- gas-phase reaction Hf(N(CH3)2)3Cp + cyclo[NHSiH2NHSiH2] → Hf(NHSiH2NHSiH2(cyclo[CHCHCHCHCH]))(N(CH3)2)3, second reactant: a molecular model of a silazane ring of two Si; surface modeled: silicon nitride: ωB97X-D3(BJ) (remark: the new group bends back onto the metal, which a surface may not allow) Hirshfeld partial charge on Hf in the reaction product 0.69 e, partial charge on the reaction-site silicon of the product (Hirshfeld) 0.38 e